Computed values

rhombohedral Cu₃F₁₂Tl₄ (R3̄) | r2SCAN | volume 15.4 Å³/atom